With TASK, we obtain for Ga2Te2S3 (space group C2/m) a calculated smallest valence-to-conduction band gap at the same k-point of 1.310 eV.
Calculations on Mo1 O8 W1 Zr1 (space group #8) (under 6 GPa) with GW (G0W0@PBE) yield a calculated smallest valence-to-conduction band gap at the same k-point of 4.702 eV.